With r2SCAN, we obtain for thortveitite-type Cu₂As₂O₇ (under uniaxial strain of +1.6% in the [001] direction, other dimensions fixed) a mean distance to the nearest neighbour of 1.732 Å, a shortest distance from Cu to its first shell of neighbours of 1.923 Å and a longest distance from Cu to its first shell of neighbours of 1.991 Å.
Calculations on MnV₄Co₂Pd [I4/mmm] (lattice parameters set to MnFe₄Co₂Pd values) with PBEsol yield a mean distance to the nearest neighbour of 2.482 Å and a mean distance from the V site to its 8 nearest neighbours of 2.482 Å.
With PBEsol, we obtain for Mo₃Pt₃Co₂ [Pmm2] (applied [001]–[100] shear of +1.5%) a mean distance to the nearest neighbour of 2.597 Å, a shortest distance from Mo to its first shell of neighbours of 2.494 Å and a longest distance from Mo to its first shell of neighbours of 2.886 Å.
With PBEsol, we obtain for SrCrS₂ [P4/nmm] (lattice parameters set to BaCrS₂ values) a mean distance to the nearest neighbour of 2.526 Å and a mean distance from the Sr site to its 14 nearest neighbours of 3.515 Å.
Calculations on CdMg₇S₆Se₂ [P3m1] (ε_biax = +3% in the (0001) plane, all other strains zero) with HSE06 yield a mean distance to the nearest neighbour of 2.508 Å, a shortest distance from Cd to its first shell of neighbours of 2.574 Å and a longest distance from Cd to its first shell of neighbours of 2.586 Å.
Calculations on wurtzite AlP [P63mc] (-2.25% biaxial strain in the (0001) plane, other dimensions held) with PBEsol yield a mean distance to the nearest neighbour of 2.327 Å, a shortest distance from P to its first shell of neighbours of 2.327 Å and a longest distance from P to its first shell of neighbours of 2.349 Å.
Calculations on ZrMo6P4 [P-6m2] (on the lattice of ZrFe6P4) with r2SCAN yield a mean distance to the nearest neighbour of 2.250 Å and a mean distance from the Mo site to its first shell of neighbours of 2.493 Å.
Calculations on InTe₂ [P3̄m1] (ε_biax = +1% in the (101̄0) plane, all other strains zero) with r2SCAN yield a mean distance to the nearest neighbour of 3.005 Å, a shortest distance from Te to its first shell of neighbours of 3.005 Å and a longest distance from Te to its first shell of neighbours of 3.479 Å.
Calculations on Mn₂NiZnC [P4/mmm] (spiral magnetic structure, 120° turn angle) with PBEsol yield a mean distance to the nearest neighbour of 2.042 Å.
With r2SCAN, we obtain for MnAuCoGe [F-43m] (on the lattice of MnRhCoGe) a mean distance to the nearest neighbour of 2.552 Å and a mean distance from the Au site to its 8 nearest neighbours of 2.552 Å.
With r2SCAN, we obtain for Sn5Se3Te2 [R-3m] (on the lattice of Ge5Se3Te2) a mean distance to the nearest neighbour of 2.854 Å and a mean distance from the Sn site to its 6 nearest neighbours of 2.881 Å.
With r²SCAN+D3(BJ), we obtain for Ni₂Se₃S [C2/m] (ε_biax = +1.5% in the (010) plane, all other strains zero) a mean distance to the nearest neighbour of 2.339 Å, a shortest distance from Ni to its first shell of neighbours of 2.257 Å and a longest distance from Ni to its first shell of neighbours of 2.411 Å.
Calculations on Ti₂RuNi₂Pt₅ [P4/mmm] (lattice parameters set to Ti₂RuNi₂Al₅ values) with r2SCAN yield a mean distance to the nearest neighbour of 2.594 Å and a mean distance from the Pt site to its first shell of neighbours of 2.764 Å.
Calculations on Tl₆WO₁₂ [R3̄] (lattice parameters set to La₆WO₁₂ values) with HSE06 yield a mean distance to the nearest neighbour of 2.041 Å and a mean distance from the Tl site to its 7 nearest neighbours of 2.495 Å.
With HSE06, we obtain for Ba₂PbTeO₆ [C2/m] (remark: doubtful: two programs disagree under PBEsol) a mean distance to the nearest neighbour of 2.138 Å and a mean distance from the Te site to its 6 nearest neighbours of 1.933 Å.
Calculations on Hg₅S₃Se₂ [Cm] (lattice parameters set to Cd₅S₃Se₂ values) with r2SCAN yield a mean distance to the nearest neighbour of 2.563 Å and a mean distance from the Hg site to its 4 nearest neighbours of 2.592 Å.